Simulation summary

PBEsol on HSE06 geometries gives N_i in InGaZnO4 (IGZO) (#10) (Ga and Zn ordered in rows, charge +2, spin 1/2, about Cs symmetry, nucleus: Zn with 3 O at 1.94 to 1.96 Å, 2.99 Å from the atom with the most spin, mean of 2 alike) (remark: the isotropic part lacks core polarization) a ⁶⁷Zn Fermi contact parameter a of 9.32 MHz and an axial component (A∥ − A_iso)/2 of the ⁶⁷Zn hyperfine tensor of 0.71 MHz.
ωB97M-V/SMD//B3LYP-D4 predicts that the second transition state for cleavage of the Si-N bond in the silicon nitride cluster model SiF3-NHSi(OH)3 by aqueous HF2⁻ (3 further explicit waters, etchant at 1 mol/L, associative path; at this point: H transfer) has a Wiberg index of the scissile Si–N bond to the leaving group of 0.62, an IAO atomic charge at the Si centre of 2.04 e and an intrinsic atomic orbital (IAO) charge of the departing nitrogen of -1.11 e.
harmonic transition-state theory on rev-vdW-DF2 gives dissociation of adsorbed TaHCl4 into TaCl4* and H* on Al-terminated Al3Ta(110) (remark: this method missed its lab check on barriers; the program warned about an electronic state) a log10 of the reverse rate constant in s⁻¹ at 300 °C, per site at unit coverages of 9.0.
RPBE on rescaled r²SCAN geometries predicts that a free-standing 2.28 nm thick (001) film of TaP (I41md) (16 atomic layers, unlike faces with the top one Ta-terminated, 300 K, current along the less conductive in-plane <100> axis) (remark: not checked against measurements; functionals differ widely on its moments) has a Sharvin conductance per unit width of 8.06 G₀/nm, a specific ballistic conductance G_b/A of 0.272 ×10¹⁵ S/m², a ballistic conductance per unit area relative to bulk of 5.40, a CRTA conductivity divided by the bulk value at identical τ of 3.81 and a relative contribution of the majority spin channel to the total ballistic conductance of 55 %.